{"formula": "Mg2PdPt4Zn3", "sg": "Pmmm", "case": "pair: Mg Zn", "xc": "a learned potential, in random cells that it relaxed and DFT didn't", "ordering energy by a learned potential, in cells that it relaxed and DFT didn't [meV per atom]": 4}
{"formula": "rhombohedral MgIr3Si7", "sg": "#167", "xc": "r²SCAN", "density [g/cm³]": 8.14, "energy above competing phases [meV/atom]": 1, "cohesive energy [eV/atom]": 5.60, "states at Fermi level [per eV per atom]": 0.26}
{"formula": "rhombohedral LuCo(BO3)2", "sg": "#148", "xc": "r²SCAN", "net magnetic moment [μB per atom]": 0.00}
{"formula": "rhombohedral Na2NbVO6", "sg": "#146", "xc": "PBEsol", "remark": "without LO-TO splitting", "highest zone-center phonon frequency [cm⁻¹]": 804}
{"formula": "tetragonal ordered ZnSn0.5Si0.5Sb2", "sg": "#82", "case": "start: r²SCAN", "xc": "G0W0 from r2SCAN", "least direct gap by G0W0 from r2SCAN [eV]": 0.88, "excess of the least direct gap over the band gap by G0W0 from r2SCAN [eV]": 0.00}
{"formula": "hexagonal Li5Si", "sg": "#191", "xc": "r²SCAN", "density [g/cm³]": 1.11, "energy above competing phases [meV/atom]": 23, "cohesive energy [eV/atom]": 2.27, "states at Fermi level [per eV per atom]": 0.41}
{"formula": "rhombohedral LiPdF2", "sg": "#166", "xc": "r²SCAN", "resistivity at 300 K of a square wire 8 nm wide in r2SCAN [μΩ cm]": 12.8}
{"formula": "rhombohedral BaTiO3", "xc": "r2SCAN+rVV10", "density [g/cm³]": 6.03, "energy above competing phases [meV/atom]": -49, "cohesive energy [eV/atom]": 6.63, "measured": "BaTiO3 (phase II): density 6.02 g/cm³ (calculated density, as from X-ray cell)"}
{"formula": "hexagonal CaB3C3", "sg": "#189", "xc": "PBEsol", "net magnetic moment [μB per atom]": 0.00}
{"formula": "trigonal NaPbLaI3Br3", "sg": "#143", "xc": "PBE", "formation energy [eV per atom]": -1.35}
{"formula": "CaGe2S5", "sg": "Fd-3m", "xc": "an independent-particle absorption spectrum (r2SCAN+rVV10, shifted to HSE06's gap)", "birefringence at 589 nm": 0.000}
{"formula": "cubic Ni3Si", "sg": "#221", "xc": "PBE", "net magnetic moment [μB per atom]": 0.00}